Computed values

Q: What does rVV10 give for C6H16Cu2N2O12 (space group P-1)?
A: The calculated direct band gap is 0.476 eV.

Task: estimate the hybrid DFT (HSE06) result for Fe5Co2Pt (space group R3m).
Answer: DOS within ~0.2 eV of E_F 0.280 states/eV per atom, DOS spin polarization near E_F -14.63 % and largest atomic spin magnetic moment 3.359 μ_B

Q: What does HISS give for NpF3 (space group P63/m)?
A: The atomic volume is 16.2 Å³/atom.

Q: What does DFT (r2SCAN) give for Ir8Ni3 (space group C2/m) (at 5 GPa)?
A: The DOS within ~0.4 eV of E_F is 1.126 states/eV per atom.

In the lab, GeTe (R3m) at ambient pressure shows an optical gap of 0.8 eV (crystalline, approximate absorption edge, probably Burstein-shifted above the true gap).
Q: What does WC give for cubic GeTe (space group Fm-3m) (at 2 GPa) (remark: doubtful: the gap is so narrow that the bands may be crossed or inverted)?
A: The calculated band gap E_g is 0.10 eV.

Q: What does DFT (r2SCAN) give for NbCrF6 (space group P4/mmm)?
A: The ρ_calc is 3.221 g/cm^3, the average distance from each atom to its closest neighbor is 1.972 Å, the lattice parameter along the a axis is 5.797 Å, the cell parameter along the c axis is 3.971 Å and the mean distance d_avg of the 6 nearest atoms from the Cr site is 2.085 Å.

Q: What does hybrid DFT (HSE06) give for Na2IrF6 (space group P-31m)?
A: The magnetization M is 0.11 μB/atom.

Q: What does DFT-PBEsol give for TiZnPb2 (space group P4/mmm)?
A: The ρ_calc is 10.27 g/cm^3, the average distance from each atom to its closest neighbor is 3.035 Å, the lattice parameter along the a axis is 5.145 Å, the cell parameter along the c axis is 3.222 Å and the mean distance d_avg of the 12 nearest atoms from the Pb site is 3.167 Å.

Q: What does DFT-PBEsol give for AgCuCdSiSe4 (space group I-4)?
A: The atomic volume is 23.4 Å³/atom.

Q: What does hybrid DFT (HSE06) give for Cr4ZrSe8 (space group P-3m1) (on the lattice of Cr4TiSe8)?
A: The largest atomic spin magnetic moment is 3.052 μ_B.

Task: estimate the DFT (r2SCAN) result for MgLaYO4 (space group Aem2).
Answer: ρ_calc 5.766 g/cm^3, average distance from each atom to its closest neighbor 2.095 Å, lattice parameter along the a axis 5.580 Å, length of lattice vector b 5.428 Å, cell parameter along the c axis 12.02 Å and mean distance d_avg of the 4 nearest atoms from the Y site 2.305 Å

Task: estimate the DFT (LDA) result for Ga2Te5 (digallium pentatelluride) (space group I4/m) (+1% uniaxial strain along [100]) (remark: doubtful).
Answer: hole eff. mass (directional harmonic avg.) 0.456 m_0

Q: What does r²SCAN+D3(BJ) give for Hf2Sn3S2Se8 (space group P3m1) (+4.5% biaxial strain in the (0001) plane, other dimensions held)?
A: The mean in-plane stress σ_∥ (positive = tensile) is 5.596 GPa.

Q: What does SevenNet-0 (machine-learned potential) give for RuIrO4 (space group Pmn2_1) (+2.4% biaxial strain in the (001) plane, other dimensions held)?
A: The elastic strain energy is 21.80 meV atom⁻¹ and the mean in-plane stress σ_∥ (positive = tensile) is 12.67 GPa.

Q: What does BLYP give for Cu7PtIn (space group Imm2)?
A: The DOS within ~0.2 eV of E_F is 0.320 states/eV per atom.

Q: What does DFT (r2SCAN) give for Ti3Te4 (space group R-3) (remark: without LO-TO splitting)?
A: The highest optical phonon frequency at Γ is 287 cm⁻¹.